First-principles data

r2SCAN with spin–orbit coupling run on triclinic AsTeS₂ [#1], p-type conduction (remark: The undoped crystal's own electrons and holes change the coefficient by 10 μV/K or more up to 10¹⁸ per cm³ at 900 K, and the second set's often at heavier doping and lower temperature too. Those values hang on the gap, and on giving electrons and holes the same relaxation time. r2SCAN usually makes a gap too narrow. HSE06 gives these bands a gap of 1.45 eV) finished: thermoelectric power (TEP) at 600 K with doping of 1e+18 per cubic centimetre = 667 uV/K, thermoelectric power (TEP) at 600 K with doping of 1e+19 per cubic centimetre = 469 uV/K, thermoelectric power (TEP) at 600 K with doping of 1e+20 per cubic centimetre = 274 uV/K, thermoelectric power (TEP) at 600 K with doping of 1e+21 per cubic centimetre = 90 uV/K
r2SCAN with spin–orbit coupling run on monoclinic Bi₄Ca₃Ba₂ [#14], conduction-band electrons (remark: The undoped crystal's own electrons and holes change the coefficient by 10 μV/K or more up to 10¹⁸ per cm³ at 300 K, up to 10²⁰ at 600 K and up to 10²⁰ at 900 K, and the second set's often at heavier doping and lower temperature too. Those values, of which some even have their sign reversed, hang on the gap, and on giving electrons and holes the same relaxation time. r2SCAN usually makes a gap too narrow. HSE06 gives these bands a gap of 0.31 eV) finished: thermoelectric power (TEP) at 600 K with doping of 1e+18 per cubic centimetre = 149 uV/K, thermoelectric power (TEP) at 600 K with doping of 1e+19 per cubic centimetre = 80 uV/K, thermoelectric power (TEP) at 600 K with doping of 1e+20 per cubic centimetre = -250 uV/K, thermoelectric power (TEP) at 600 K with doping of 1e+21 per cubic centimetre = -133 uV/K
r2SCAN with spin–orbit coupling run on orthorhombic CdCu₂GeTe₂S₂ [#42], conduction-band electrons (remark: The undoped crystal's own electrons and holes change the coefficient by 10 μV/K or more up to 10¹⁹ per cm³ at 600 K and up to 10¹⁹ at 900 K, and the second set's often at heavier doping and lower temperature too. Those values hang on the gap, and on giving electrons and holes the same relaxation time. r2SCAN usually makes a gap too narrow. HSE06 gives these bands a gap of 0.72 eV) finished: thermoelectric power (TEP) at 600 K with doping of 1e+18 per cubic centimetre = -127 uV/K, thermoelectric power (TEP) at 600 K with doping of 1e+19 per cubic centimetre = -211 uV/K, thermoelectric power (TEP) at 600 K with doping of 1e+20 per cubic centimetre = -104 uV/K
r2SCAN with spin–orbit coupling run on BaSn2O2(OH)2 [P21/m], holes finished: thermoelectric power (TEP) at 600 K with doping of 1e+18 per cubic centimetre = 677 uV/K, thermoelectric power (TEP) at 600 K with doping of 1e+19 per cubic centimetre = 479 uV/K, thermoelectric power (TEP) at 600 K with doping of 1e+20 per cubic centimetre = 282 uV/K, thermoelectric power (TEP) at 600 K with doping of 1e+21 per cubic centimetre = 98 uV/K
HSE06 with spin–orbit coupling run on orthorhombic SnSr₂SeS₃ [#40], conduction-band electrons finished: thermoelectric power (TEP) at 600 K with doping of 1e+18 per cubic centimetre = -492 uV/K, thermoelectric power (TEP) at 600 K with doping of 1e+19 per cubic centimetre = -299 uV/K, thermoelectric power (TEP) at 600 K with doping of 1e+20 per cubic centimetre = -141 uV/K, thermoelectric power (TEP) at 600 K with doping of 1e+21 per cubic centimetre = -62 uV/K
HSE06 with spin–orbit coupling run on cubic Sc₂CaO₄ [#227], p-type conduction finished: thermoelectric power (TEP) at 600 K with doping of 1e+18 per cubic centimetre = 823 uV/K, thermoelectric power (TEP) at 600 K with doping of 1e+19 per cubic centimetre = 625 uV/K, thermoelectric power (TEP) at 600 K with doping of 1e+20 per cubic centimetre = 427 uV/K, thermoelectric power (TEP) at 600 K with doping of 1e+21 per cubic centimetre = 230 uV/K
r2SCAN with spin–orbit coupling run on orthorhombic Na₃NpO₆H₂ [#43], p-type conduction (remark: The undoped crystal's own electrons and holes change the coefficient by 10 μV/K or more up to 10¹⁸ per cm³ at 900 K, and the second set's often at heavier doping and lower temperature too. Those values hang on the gap, and on giving electrons and holes the same relaxation time. r2SCAN usually makes a gap too narrow. HSE06 gives these bands a gap of 3.14 eV; The holes are so heavy that they may hop rather than move in bands, which the calculation assumes) finished: thermoelectric power (TEP) at 600 K with doping of 1e+18 per cubic centimetre = 759 uV/K, thermoelectric power (TEP) at 600 K with doping of 1e+19 per cubic centimetre = 560 uV/K, thermoelectric power (TEP) at 600 K with doping of 1e+20 per cubic centimetre = 362 uV/K, thermoelectric power (TEP) at 600 K with doping of 1e+21 per cubic centimetre = 164 uV/K
HSE06 with spin–orbit coupling run on BaSr2Bi2 [P-3m1], holes finished: thermoelectric power (TEP) at 600 K with doping of 1e+18 per cubic centimetre = 570 uV/K, thermoelectric power (TEP) at 600 K with doping of 1e+19 per cubic centimetre = 374 uV/K, thermoelectric power (TEP) at 600 K with doping of 1e+20 per cubic centimetre = 197 uV/K, thermoelectric power (TEP) at 600 K with doping of 1e+21 per cubic centimetre = 88 uV/K
HSE06 with spin–orbit coupling run on Y4Al4O11 [Pm], electrons finished: thermoelectric power (TEP) at 600 K with doping of 1e+18 per cubic centimetre = -687 uV/K, thermoelectric power (TEP) at 600 K with doping of 1e+19 per cubic centimetre = -488 uV/K, thermoelectric power (TEP) at 600 K with doping of 1e+20 per cubic centimetre = -292 uV/K, thermoelectric power (TEP) at 600 K with doping of 1e+21 per cubic centimetre = -113 uV/K
HSE06 with spin–orbit coupling run on langasite-type SnGa₅La₃O₁₄, p-type conduction finished: thermoelectric power (TEP) at 600 K with doping of 1e+18 per cubic centimetre = 807 uV/K, thermoelectric power (TEP) at 600 K with doping of 1e+19 per cubic centimetre = 609 uV/K, thermoelectric power (TEP) at 600 K with doping of 1e+20 per cubic centimetre = 411 uV/K, thermoelectric power (TEP) at 600 K with doping of 1e+21 per cubic centimetre = 216 uV/K
r2SCAN with spin–orbit coupling run on langasite-type TaGa₃Sr₃Si₂O₁₄, conduction-band electrons finished: thermoelectric power (TEP) at 600 K with doping of 1e+18 per cubic centimetre = -570 uV/K, thermoelectric power (TEP) at 600 K with doping of 1e+19 per cubic centimetre = -374 uV/K, thermoelectric power (TEP) at 600 K with doping of 1e+20 per cubic centimetre = -194 uV/K, thermoelectric power (TEP) at 600 K with doping of 1e+21 per cubic centimetre = -74 uV/K
r2SCAN with spin–orbit coupling run on monoclinic SnGaF₅ [#15], p-type conduction finished: thermoelectric power (TEP) at 600 K with doping of 1e+18 per cubic centimetre = 808 uV/K, thermoelectric power (TEP) at 600 K with doping of 1e+19 per cubic centimetre = 610 uV/K, thermoelectric power (TEP) at 600 K with doping of 1e+20 per cubic centimetre = 411 uV/K, thermoelectric power (TEP) at 600 K with doping of 1e+21 per cubic centimetre = 210 uV/K
HSE06 with spin–orbit coupling run on monoclinic Ga₂Ag₂Te₃Se [#5], p-type conduction finished: thermoelectric power (TEP) at 600 K with doping of 1e+18 per cubic centimetre = 525 uV/K, thermoelectric power (TEP) at 600 K with doping of 1e+19 per cubic centimetre = 333 uV/K, thermoelectric power (TEP) at 600 K with doping of 1e+20 per cubic centimetre = 176 uV/K, thermoelectric power (TEP) at 600 K with doping of 1e+21 per cubic centimetre = 68 uV/K
HSE06 with spin–orbit coupling run on Ba2CaSnTe4 [P2/m], holes finished: thermoelectric power (TEP) at 600 K with doping of 1e+18 per cubic centimetre = 682 uV/K, thermoelectric power (TEP) at 600 K with doping of 1e+19 per cubic centimetre = 485 uV/K, thermoelectric power (TEP) at 600 K with doping of 1e+20 per cubic centimetre = 296 uV/K, thermoelectric power (TEP) at 600 K with doping of 1e+21 per cubic centimetre = 121 uV/K
HSE06 with spin–orbit coupling run on orthorhombic TiBaOF₄ [#57], conduction-band electrons finished: thermoelectric power (TEP) at 600 K with doping of 1e+18 per cubic centimetre = -777 uV/K, thermoelectric power (TEP) at 600 K with doping of 1e+19 per cubic centimetre = -579 uV/K, thermoelectric power (TEP) at 600 K with doping of 1e+20 per cubic centimetre = -380 uV/K, thermoelectric power (TEP) at 600 K with doping of 1e+21 per cubic centimetre = -174 uV/K
r2SCAN with spin–orbit coupling run on orthorhombic In₃BF₆ [#63], p-type conduction finished: thermoelectric power (TEP) at 600 K with doping of 1e+18 per cubic centimetre = 646 uV/K, thermoelectric power (TEP) at 600 K with doping of 1e+19 per cubic centimetre = 448 uV/K, thermoelectric power (TEP) at 600 K with doping of 1e+20 per cubic centimetre = 252 uV/K, thermoelectric power (TEP) at 600 K with doping of 1e+21 per cubic centimetre = 84 uV/K